Calculated properties

r2SCAN + Boltzmann transport with electron-phonon scattering gives ZrOs in No. 221 (remark: this method missed its lab check) a resistivity due to electron-phonon scattering at 295 K of 4.04 μΩ-cm and a λ_mfp at 295 K, from ρλ/ρ_e-ph of 48.9 nm. RPBE + Boltzmann transport with electron-phonon scattering gives NiTe in R-3m (remark: the same calculation in r2SCAN missed its lab check; without dispersion, so weakly bound layers or chains may lie too far apart) a ρ_a(295 K), phonon-limited of 25.4 μΩ-cm, a c-axis phonon-limited resistivity at 295 K of 95.9 μΩ-cm, a phonon-limited electrical resistivity at 295 K from the direction-averaged conductivity of 33.7 μΩ-cm and a λ_mfp at 295 K, from ρλ/ρ_e-ph of 3.59 nm. PBEsol + Boltzmann transport predicts that L21 MgNi2Sn (remark: the same calculation in r2SCAN missed its lab check) has a resistivity due to electron-phonon scattering at 295 K of 8.11 μΩ-cm, a resistivity due to electron-phonon scattering at 373 K of 10.4 μΩ-cm and a resistivity due to electron-phonon scattering at 673 K of 18.9 μΩ-cm. r2SCAN + SOC + Boltzmann transport predicts that B19 WIr in No. 51 (remark: the same calculation in r2SCAN missed its lab check) has a ρ_a(295 K), phonon-limited of 15.6 μΩ-cm, a ρ_ph along the b axis at 295 K of 12.9 μΩ-cm, a c-axis phonon-limited resistivity at 295 K of 13.8 μΩ-cm and a directionally averaged electron-phonon resistivity at 295 K of 14.0 μΩ-cm. RPBE + Boltzmann transport predicts that Pd3In in No. 221 (remark: the same calculation in r2SCAN missed its lab check) has a resistivity due to electron-phonon scattering at 295 K of 12.2 μΩ-cm, a resistivity due to electron-phonon scattering at 373 K of 15.6 μΩ-cm and a resistivity due to electron-phonon scattering at 673 K of 27.6 μΩ-cm. RPBE + Boltzmann transport with electron-phonon scattering gives bcc Mo a resistivity due to electron-phonon scattering at 295 K of 5.81 μΩ-cm and a λ_mfp at 295 K, from ρλ/ρ_e-ph of 10.7 nm. PBEsol + Boltzmann transport predicts that LuGe2 in Cmcm (remark: the same calculation in r2SCAN missed its lab check) has a ρ_a(295 K), phonon-limited of 19.4 μΩ-cm, a ρ_ph along the b axis at 295 K of 28.1 μΩ-cm, a c-axis phonon-limited resistivity at 295 K of 13.3 μΩ-cm and a directionally averaged electron-phonon resistivity at 295 K of 18.4 μΩ-cm. PBEsol + Boltzmann transport with electron-phonon scattering predicts that NiH in Fm-3m (remark: the same calculation in r2SCAN missed its lab check) has a resistivity due to electron-phonon scattering at 295 K of 4.01 μΩ-cm and a λ_mfp at 295 K, from ρλ/ρ_e-ph of 17.2 nm.